First-principles data

KPuO₂ (#194) by r²SCAN => sizes of spin moments (with spin-orbit coupling, Pu) 4.23 μB, net spin moment (with spin-orbit coupling) 4.85 μB per formula unit
Rb₂Cu₂USe₄ (#12) by r²SCAN+rVV10 => sizes of spin moments (with spin-orbit coupling, U) 1.90 μB
Li₃Ce₃HfSe₈ (#166) by r²SCAN+rVV10 => sizes of spin moments (with spin-orbit coupling, Ce) 0.99 μB, net spin moment (with spin-orbit coupling) 2.97 μB per formula unit
NbNiPt5 (P4/mmm) by r²SCAN => sizes of spin moments (with spin-orbit coupling, Ni) 0.93 μB, net spin moment (with spin-orbit coupling) 1.65 μB per formula unit
Sc₃Zr₃NiTe₂ (#189) by r²SCAN => sizes of spin moments (with spin-orbit coupling, Zr) 0.23 μB
MgPuO₄ (#14) by r²SCAN+U => sizes of spin moments (with spin-orbit coupling, Pu) 1.79 μB, net spin moment (with spin-orbit coupling) 1.89 μB per formula unit
TlCeCdBr₆ (#163) by r²SCAN+U => sizes of spin moments (with spin-orbit coupling, Ce) 1.00 μB, net spin moment (with spin-orbit coupling) 0.99 μB per formula unit
FrReF₆ (#166) by r²SCAN => sizes of spin moments (with spin-orbit coupling, Re) 0.88 μB, net spin moment (with spin-orbit coupling) 1.93 μB per formula unit